DFT results

* LiI in Fm-3m: r2SCANh static dielectric constant 19.3; vs lab value: static permittivity 16.85
* lithium tetraborate in I4$_{1}$cd, tetragonal: r2SCANh static dielectric constant 6.1; vs lab value: static permittivity 9.5 (single crystal, (110)-cut <001>-propagation SAW substrate)